Simulation summary

Crystal, Theory, V_doped − V_undoped [Å3], Residual ΔE after dopant removal [eV], Magnitude of the irreversible volume change left after dopant removal [Å3]
"Sb for Si in plane 1 (site 1, with 2 Ge and 2 Si as neighbours) at a contact of amorphous Ti0.33(Si,Ge)0.67 on Si0.5Ge0.5, sample 2", r²SCAN, 8.19, 0.0017, 0.066
"carbon dopant occupying void site 2, next to 1 Ti, in the amorphous Ti0.50Si0.50 layer of a contact to silicon (sample 4)", r²SCAN, 11.9, 0.00029, 0.11
"Sb for Si in plane 4 (site 1, with 4 Si as neighbours) at a contact of amorphous Pt0.50Si0.50 on Si, sample 3", r²SCAN, 8.19, -0.00049, 0.055
"P for Ge in plane 3 (site 1, with 4 Ge as neighbours) at a contact of amorphous Ti0.50Ge0.50 on Ge, sample 2", r²SCAN, 1.95, 0.00081, 0.022
"arsenic impurity occupying germanium site 3 in plane 2, surrounded by 1 Ge and 3 Si, at an amorphous Ti0.33(Si,Ge)0.67 contact on Si0.5Ge0.5 (sample 3)", r²SCAN, -1.82, 0.00055, 0.20
"substitutional B on Si site 3 of plane 4, with 4 Si nearest neighbors, in sample 6 of an amorphous Ti0.50Si0.50 contact to Si", r²SCAN, -11.3, 0.00085, 0.0076
"substitutional Ga on Si site 2 (1 Ti, 2 Ge and 2 Si neighbors) in plane 1 of the amorphous Ti0.33(Si,Ge)0.67/Si0.5Ge0.5 interface (sample 2)", r²SCAN, 1.93, 9e-05, 0.052
"substitutional Al on Si site 2 of plane 3, with 4 Si nearest neighbors, in sample 1 of an amorphous Ti0.50Si0.50 contact to Si", r²SCAN, 0.986, 0.00023, 0.017
"substitutional P on Si site 8, coordinated by 4 Ti and 5 Si, on the film side of the interface between Si and amorphous Ti0.50Si0.50 (wide sample 4)", r²SCAN, 8.76, 0.00091, 0.12
"substitutional Al on the Ge site coordinated by 5 Ti and 1 Ge (site 1) in an amorphous Ti0.50(Si,Ge)0.50 contact layer on Si0.5Ge0.5 (sample 13)", r²SCAN, 3.66, 0.00, 0.020
"In for Si in plane 2 (site 1, with 4 Si as neighbours) at a contact of amorphous Ti0.33Si0.67 on Si, sample 2", r²SCAN, 9.03, 0.00024, 0.40
"substitutional Sb on Si site 1 of plane 5, with 4 Si nearest neighbors, in sample 2 of an amorphous Mo0.33Si0.67 contact to Si", r²SCAN, 7.04, 0.017, 0.14